DFT results

r²SCAN+U run on iron(II) diphosphate [P-1, no. 2] finished: formation energy = -2.23 eV per atom
HSE06 run on molybdenum(III) fluoride (0001) surface [R-3c, no. 167], outermost layer half a layer of F, subsurface Mo, from the bulk band edges finished: ionization potential = 7.64 eV